First-principles data

Crystal, Method, Remark, Result
"tetragonal zirconia (001)/rhombohedral sodium bifluoride (01-12) interface, lattice match 2", r2SCAN+rVV10 with HSE06 band edges, -, valence band offset ΔEv (positive if lower in NaHF2) 2.99 eV; conduction band offset ΔEc (positive if lower in NaHF2) -0.727 eV
perovskite lanthanum rhodate (100)/cubic silicon (110) interface, r2SCAN+rVV10 with HSE06 band edges, -, valence band offset ΔEv (positive if lower in Si) -1.01 eV; conduction band offset ΔEc (positive if lower in Si) 0.0167 eV
cubic scandium fluoride (100)/PuBr3-type dysprosium chloride (001) interface, r2SCAN+rVV10 with HSE06 band edges, 4f levels left out, valence band offset ΔEv (positive if lower in DyCl3) -3.27 eV; conduction band offset ΔEc (positive if lower in DyCl3) 0.738 eV
tetragonal magnesium fluoride (110)/hexagonal InGaO3 (0001) interface, r2SCAN+rVV10 with HSE06 band edges, -, valence band offset ΔEv (positive if lower in InGaO3) -2.16 eV; conduction band offset ΔEc (positive if lower in InGaO3) 4.18 eV
P-3m1 BaMg2Bi2(0001) on F-43m ZnTe(110), r2SCAN+rVV10 with HSE06 band edges, -, valence band offset ΔEv (positive if lower in ZnTe) 0.926 eV; conduction band offset ΔEc (positive if lower in ZnTe) -0.537 eV
benitoite-type BaTiSi3O9 (0001)/titanium dioxide (110) (P4_2/mnm) interface, r2SCAN+rVV10 with HSE06 band edges, -, valence band offset ΔEv (positive if lower in TiO2) -0.150 eV; conduction band offset ΔEc (positive if lower in TiO2) 1.54 eV
R-3m Sr3P2O8(0001) on P4/nmm SmSF(001), r2SCAN+rVV10 with HSE06 band edges, 4f levels left out, valence band offset ΔEv (positive if lower in SmSF) 0.986 eV; conduction band offset ΔEc (positive if lower in SmSF) 6.48 eV
"Fddd Sc2Se3(111) on R-3m CaCN2(01-12), fit 2", r2SCAN+rVV10 with HSE06 band edges, -, valence band offset ΔEv (positive if lower in CaCN2) 0.223 eV; conduction band offset ΔEc (positive if lower in CaCN2) -3.38 eV